First-principles data

C5H7N3O3 in P21/c
functional: r2SCAN+rVV10
electron mass (at 9° from [10−1]): 5.3 m_e
electron mass (along [101]): 9.8 m_e
electron mass (along b): 19 m_e

tetragonal CoIr4Ga3 in I4/mmm
functional: r2SCAN
shear modulus: 105 GPa
Young's modulus: 277 GPa
Poisson ratio: 0.32
density: 15.9 g/cm³
hydrostatic bulk modulus: 250 GPa
universal anisotropy index: 0.15

monoclinic Ba2PbF8 in Cm
functional: r2SCAN shifted to the HSE06 gap
refractive index at 589 nm (at 21° from c): 1.62
refractive index at 589 nm (at 15° from a): 1.63
refractive index at 589 nm (along b): 1.64

Fe5Si in Cmmm
functional: r2SCAN
colour CIELAB (L*): 80
colour CIELAB (a*): 1
colour CIELAB (b*): 7
colour CIELAB (C*): 7

Hf2NbC2 in C2/c
functional: r2SCAN
field gradient Vzz (Nb): -8.37 ×10²¹ V/m²
field gradient's asymmetry (Nb): 0.66
quadrupole coupling size (Nb): 64.7 MHz
highest NQR line (Nb): 10.4 MHz
field gradient Vzz (C): 0.33 ×10²¹ V/m²
field gradient's asymmetry (C): 0.48

Mg7Si2O8(OH)6 phase A
functional: r2SCAN shifted to the HSE06 gap
refractive index at 589 nm (across c): 1.62
refractive index at 589 nm (along c): 1.63
lab value: refractive index = 1.638 (phase A, at 589 nm, least principal value)

orthorhombic La3P2Se in Immm
functional: r2SCAN+rVV10
nearest neighbours (La–P): 2.97 Å
nearest neighbours (La–Se): 3.03 Å

LaMgCuSi2 in I-4m2
functional: r2SCAN
states at the Fermi level: 0.28 per eV per atom

orthorhombic Nb4Mo3Re in Pmmm
functional: r2SCAN
mean Bader charge (Nb): 0.72 e
mean Bader charge (Mo): -0.52 e
mean Bader charge (Re): -1.32 e

Sr4GaSb4 in P42/nmc
functional: r2SCAN+rVV10
band centre from the Fermi level (filled shells, Sb 5p): -1.26 eV

triclinic C12H14N2O3S in P-1
functional: r2SCAN+rVV10
mean Bader charge (C): 0.37 e
mean Bader charge (H): 0.13 e
mean Bader charge (O): -1.20 e
mean Bader charge (N): -1.30 e
mean Bader charge (S): -0.04 e

monoclinic Na3ScTi2Se6 in C2/m
functional: r2SCAN shifted to the HSE06 gap
refractive index at long wavelengths: 2.59
electronic permittivity: 6.73
refractive index at 589 nm: 3.19
birefringence at long wavelengths: 0.378
birefringence at 589 nm: 1.172
onset of direct absorption at 1 per μm: 1.96 eV